{"formula": "Bi2Se2Te", "sg": "Immm, #71", "xc": "DFT (LDA)", "formation energy [eV per atom]": -0.20, "expt.": "Bi2Se2Te (R-3m): formation enthalpy = -128 kJ/mol, or -0.265 eV/atom"}
{"formula": "Al2Ge2O7", "sg": "C2/m, #12", "xc": "DFT (PBEsol)", "formation energy [eV per atom]": -2.29}
{"formula": "TaNi6Cd intermetallic", "sg": "P4/mmm, #123", "xc": "r2SCAN+rVV10", "formation energy [eV per atom]": -0.15}
{"formula": "ZnAl3 intermetallic", "sg": "I4/mmm, #139", "xc": "hybrid DFT (HSE06)", "remark": "doubtful: it includes the strain energy of another functional's geometry", "formation energy [eV per atom]": 0.04}
{"formula": "CoCuAl2 intermetallic", "sg": "P4/mmm, #123", "xc": "SCAN", "remark": "doubtful: it includes the strain energy of another functional's geometry", "formation energy [eV per atom]": -0.46}
{"formula": "ditungsten nitride", "sg": "Pnnm, #58", "xc": "DFT (r2SCAN)", "formation energy [eV per atom]": -0.07, "expt.": "W2N (Fm-3m): formation enthalpy = -17 kcal/mol (298 K)"}
{"formula": "NbPt intermetallic", "sg": "P2/m, #10", "xc": "DFT (PBEsol)", "formation energy [eV per atom]": -0.68}
{"formula": "LuZn3InO6 (lutetium zinc indium oxide)", "sg": "R3m, #160", "xc": "rev-vdW-DF2", "formation energy [eV per atom]": -1.99}